r2SCAN+SOC predicts that rock salt tantalum carbide (No. 225) has a DOS within ~0.4 eV of E$_F$ of 0.301 states/eV per atom.

PBEsol gives a (100) film of CuNiO2 (about 7 Å thick (on the ordered crystal's own axes), with Ag for the outermost Cu) a DOS within ~0.2 eV of E$_F$ of 0.607 states/eV per atom and a largest local magnetic moment (spin contribution) of 0.483 μ_B.